Simulation summary

Co (P6_3/mmc), [1-210]-oriented step edge, as found on vicinal surfaces inclined toward (10-10), on the (10-11) face, (40-43) vicinal slab, no reconstruction, step height 1 layer, terrace width 17.0 Å, short first interlayer spacing on the terrace, second-lowest-energy step-edge termination (PBEsol), minimum coordination number 6 at Co
functional: r2SCAN+rVV10 on rescaled PBEsol geometries
remark: this method missed its lab check; a single point with large forces left, so relaxing it would change the energy; depends on the convention for the terraces' area, here their perpendicular projection
ledge formation energy per edge repeat unit: 416 meV
step energy per unit length: 168.9 meV/Å

Pt (Fm-3m), open step edge parallel to [11-2] between (111) terraces, non-reconstructed (354) vicinal slab, 1 ML step height, 11.1 Å terrace width
functional: r2SCAN+rVV10 on rescaled PBEsol geometries
remark: this method missed its lab check
ledge formation energy per edge repeat unit: 674 meV
step energy per unit length: 139.8 meV/Å